Simulation summary

Q: What does PBE0-1/3 give for rhodium on the tungsten site in strontium tungstate [C2/c] (substituted fraction x = 1/4) (remark: doubtful)?
A: The calculated maximum bandgap in the neighbourhood of the Fermi energy is 3.282 eV.

Task: estimate the PBE0 result for germanium on the tin site in strontium tin oxide (Sr4SnO6) [R-3c] (substituted fraction x = 1/4).
Answer: calculated maximum bandgap in the neighbourhood of the Fermi energy 5.337 eV and calculated ε(lowest unoccupied) − ε(highest occupied) 5.337 eV

Q: What does PBEsol give for iodine on the polonium site in La2PoH4 [R-3m] (substituted fraction x = 1/4)?
A: The calculated maximum bandgap in the neighbourhood of the Fermi energy is 1.362 eV and the calculated ε(lowest unoccupied) − ε(highest occupied) is 0.000 eV.

Task: estimate the DD-RSH-CAM result for rubidium lithium cadmium sulfide (RbLiCdS2) [I-4m2].
Answer: calculated maximum bandgap in the neighbourhood of the Fermi energy 3.911 eV and calculated ε(lowest unoccupied) − ε(highest occupied) 3.911 eV

Task: estimate the evGW0@r2SCAN result for a neutral vacancy on the chlorine sublattice in laurionite-type BaHOCl (supercell of 32 atoms).
Answer: calculated maximum bandgap in the neighbourhood of the Fermi energy 4.118 eV and calculated ε(lowest unoccupied) − ε(highest occupied) 2.386 eV

Q: What does HSE06 give for cadmium on the gold site in AuCu2SbS4 [I-42m] (substituted fraction x = 1/4)?
A: The calculated maximum bandgap in the neighbourhood of the Fermi energy is 0.811 eV and the calculated ε(lowest unoccupied) − ε(highest occupied) is 0.000 eV.

Q: What does LDA give for a 2D form of CaTlTeI?
A: The calculated maximum bandgap in the neighbourhood of the Fermi energy is 2.329 eV and the calculated ε(lowest unoccupied) − ε(highest occupied) is 2.329 eV.

Task: estimate the r2SCAN+D3(BJ)-ATM result for H3OBr [R3m].
Answer: calculated maximum bandgap in the neighbourhood of the Fermi energy 5.014 eV and calculated ε(lowest unoccupied) − ε(highest occupied) 5.014 eV